Computed values

r2SCAN run on PtK2O2 (Immm) finished: crystallographic density D_x = 5.91 g/cc, decomposition energy (negative if stable) = 10 meV/atom, cohesive energy = 3.81 eV atom⁻¹
r2SCAN run on Zr3Tc2Zn (P-3m1) finished: crystallographic density D_x = 8.28 g/cc, decomposition energy (negative if stable) = 2 meV/atom, cohesive energy = 5.60 eV atom⁻¹, DOS at the Fermi level = 0.46 per eV per atom
r2SCAN+rVV10 run on Al4P6S18 (C2) finished: crystallographic density D_x = 2.53 g/cc, decomposition energy (negative if stable) = -15 meV/atom, cohesive energy = 3.89 eV atom⁻¹
rev-vdW-DF2 run on TeSe5 (C2) finished: crystallographic density D_x = 5.46 g/cc, decomposition energy (negative if stable) = 3 meV/atom